Computed values

The reaction O-[C4H12NSi]* + MoOCl4 → O-MoCl4(O[C4H12NSi])* at a full inhibitor layer of bis(dimethylamino)dimethylsilane (bound by SiMe2(NMe2)2 + H* → SiC4H12N* + C2H7N; 2.1 per nm²), less one molecule per cell, on amorphous SiO2 surface with an OH density of 4.1 nm⁻² (1.45 nm² cell, gas at 10 Pa) was studied in transition-state theory on HSE06-D3(BJ)//r2SCAN+rVV10 (remark: not checked against measurements; its electronic state is in doubt; one patch of a glass that a learned potential made; the adsorbed precursor is ionized, so this holds only at about one per cell; the product can fall back, so it assumes a further step that takes 1 s; the reference layer relaxed to a lower form; the slab has a lower form; with estimated vibrations), where its log10(net TOF / s⁻¹) at 250 °C, without competing reactions equals -17.9, its log10(net TOF / s⁻¹) at 400 °C, without competing reactions equals -15.0 and its log10(net TOF / s⁻¹) at 550 °C, without competing reactions equals -14.6.
The reaction [S]* + Mo(NMe2)4 → NMe2* + [S]Mo(NMe2)3* (Mo(NMe2)4 = tetrakis(dimethylamido)molybdenum) at a full inhibitor layer of butanethiol (bound by BuSH → C4H9* + S* + ½ H2; 2.7 per nm²), less one molecule per cell, on clean (110) facet of W (1.48 nm² cell, gas at 10 Pa) was studied in transition-state theory on r2SCAN+rVV10 (remark: not checked against measurements; from a constrained structure, not a true saddle; the product can fall back, so it assumes a further step that takes 1 s; the top may be a constrained point on the way into the layer; with estimated vibrations), where its log10(net TOF / s⁻¹) at 150 °C, without competing reactions equals -5.7, its log10(net TOF / s⁻¹) at 250 °C, without competing reactions equals -8.0 and its log10(net TOF / s⁻¹) at 350 °C, without competing reactions equals -9.6.
The reaction O-H* + Hf(NO3)4 → O-Hf(NO3)3* + HNO3 on OH- and NH-terminated β-Si3N4(0001) (6.0 OH/nm², 6.0 NH/nm²) (1.50 nm² cell, gas at 10 Pa) was studied in transition-state theory on optB88-vdW//r2SCAN+rVV10 (remark: r2SCAN+rVV10 missed its lab check on sticking probabilities; includes a surface proton's move; the slab has a lower form), where its log10(net TOF / s⁻¹) at 150 °C, without competing reactions equals -0.9, its log10(net TOF / s⁻¹) at 250 °C, without competing reactions equals 2.3, its log10(net TOF / s⁻¹) at 350 °C, without competing reactions equals 2.9 and its log10(net TOF / s⁻¹) at 450 °C, without competing reactions equals 2.1.
The reaction O-H* + MoCl5 → O-MoCl4* + HCl at a full inhibitor layer of 1,3-diisopropylimidazol-2-ylidene (bound by IiPr → IiPr*; 0.9 per nm²) on amorphous Al2O3 surface with an OH density of 7.2 nm⁻² (1.11 nm² cell, gas at 10 Pa) was studied in transition-state theory on HSE06-D3(BJ)//r2SCAN+rVV10 (remark: not checked against measurements; one patch of a glass that a learned potential made; the slab has a lower form; with estimated vibrations), where its log10(net TOF / s⁻¹) at 250 °C, without competing reactions equals 4.1, its log10(net TOF / s⁻¹) at 400 °C, without competing reactions equals 4.1 and its log10(net TOF / s⁻¹) at 550 °C, without competing reactions equals 4.0.
The reaction [C4H9S]* + Ru(dmbd)(CO)3 → [C4H9S]Ru(dmbd)(CO)2* + CO (Ru(dmbd)(CO)3 = tricarbonyl(2,3-dimethylbutadiene)ruthenium) at a full inhibitor layer of butanethiol (bound by BuSH → C4H9S* + ½ H2; 5.7 per nm²) on clean (0001) facet of Ru (1.57 nm² cell, gas at 10 Pa) was studied in transition-state theory on rev-vdW-DF2//r2SCAN+rVV10 (remark: not checked against measurements; from a constrained structure, not a true saddle; the final products' energy is unknown; with estimated vibrations), where its log10(net TOF / s⁻¹) at 150 °C, without competing reactions equals -79.0, its log10(net TOF / s⁻¹) at 250 °C, without competing reactions equals -64.4 and its log10(net TOF / s⁻¹) at 350 °C, without competing reactions equals -54.5.
Within transition-state theory on HSE06-D3(BJ)//r2SCAN+rVV10, the reaction O-H* + Ru(EtCp)2 → O-Ru(EtCp)* + EtCpH (Ru(EtCp)2 = bis(ethylcyclopentadienyl)ruthenium) at a full inhibitor layer of aniline (bound by aniline + OH* → C6H6N* + H2O; 4.2 per nm²) on amorphous HfO2 with 6.7 OH per nm² (1.19 nm² cell, gas at 10 Pa) (remark: not checked against measurements; from a constrained structure, not a true saddle; one patch of a glass that a learned potential made; the final products' energy is unknown; with estimated vibrations) is found to have a log10(net TOF / s⁻¹) at 150 °C, without competing reactions of -61.0, a log10(net TOF / s⁻¹) at 250 °C, without competing reactions of -49.7 and a log10(net TOF / s⁻¹) at 350 °C, without competing reactions of -42.0.